Calculated properties

According to DFT-r2SCAN, a Zn atom (bonded to 4 O; 3.99 Å from the defect) at an O vacancy holding one H (charge -1; as H on metal; the missing O was bonded to 1 In and 3 Zn; nearest metals In at 1.5 Å, Zn at 1.8 Å, Zn at 1.9 Å, Zn at 2.2 Å and In at 3.3 Å) in amorphous In-Zn oxide (In:Zn = 1:3) (remark: such values missed their lab check; a learned potential made the glass; it may ionize in a larger cell; metals trap two of the electrons, and in HSE06 such forms are almost never as stable as charge +1) has a ⁶⁷Zn quadrupole coupling constant (C_Q) of 19.3 MHz and an EFG asymmetry parameter η of 0.76.